r2SCAN+rVV10 run on Th₂Hg (I4/mcm, tetragonal), (332) face finished: work function = 3.6 eV
r²SCAN run on NbNi₃ (Pmmn, orthorhombic), (102) face, NM calculation finished: work function = 4.7 eV
r²SCAN run on HfZr5Si4 (P4/m), (130) surface finished: work function = 3.8 eV
r²SCAN run on ZrSi₂ (Cmcm, orthorhombic), (131) face finished: work function = 4.3 eV [experimental value: ZrSi2 (Cmcm): work function = 3.8 eV (298 K)]
r²SCAN run on Cu₄AgSn (F4̄3m, cubic), (100) face finished: work function = 4.4 eV
r²SCAN run on Li₅Mg₂Ag₅ (C2/m, monoclinic), (203̄) face finished: work function = 2.8 eV
r2SCAN+rVV10 run on BaInSb (Pnma, orthorhombic), (210) face finished: work function = 3.3 eV
r²SCAN run on Na₂Au₂Sn (C2/c, monoclinic), (100) face finished: work function = 3.4 eV
r²SCAN run on PdTe₅ (P3̄m1, trigonal), (101̄0) face finished: work function = 4.8 eV
r²SCAN run on CaPr2Sn2 (P4/mbm), (110) surface finished: work function = 2.8 eV
r2SCAN+rVV10 run on TaW₈ (I4/mmm, tetragonal), (211) face finished: work function = 4.5 eV
r²SCAN run on Ti₃Nb₃Sn₂ (R32, rhombohedral), (101̄1) face finished: work function = 3.6 eV
r²SCAN run on Nb₂Rh₅ (Cmmm, orthorhombic), (010) face finished: work function = 4.8 eV
r²SCAN run on Nb3Au2 (I4/mmm), (001) surface finished: work function = 4.7 eV
r2SCAN+rVV10 run on NbMo₃ (Fm3̄m, cubic), (210) face finished: work function = 4.1 eV
r²SCAN run on Fe₃Co₄Ga (R3̄m, rhombohedral), (011̄8) face finished: work function = 4.8 eV
r²SCAN run on Zr3GaO (Cmcm), (010) surface finished: work function = 3.5 eV
r²SCAN run on Sc₆MgIr₅ (Immm, orthorhombic), (112) face finished: work function = 3.3 eV
r²SCAN run on Sr₂Au₃As (Fmmm, orthorhombic), (111) face finished: work function = 3.6 eV
r²SCAN run on Nb₃Pd (Pm3̄n, cubic), (310) face finished: work function = 4.0 eV
r²SCAN run on Ti₅In₄Al (P4/mmm, tetragonal), (110) face finished: work function = 4.0 eV
r²SCAN run on Y₆CN₂ (C2/m, monoclinic), (010) face finished: work function = 3.0 eV
r²SCAN run on Sc₄Co₄Ge₇ (I4/mmm, tetragonal), (211) face finished: work function = 3.9 eV
r²SCAN run on Ag5Au5Zn2 (C2/m), (31-3) surface finished: work function = 4.7 eV